Computed values

[r²SCAN] Li4PoTe [P4/mmm]: highest zone-centre vibration of the computed cell = 390.4 cm⁻¹, energy of mixing from Li2Po and Li2Te in the Fm-3m structure = 2.127 meV/atom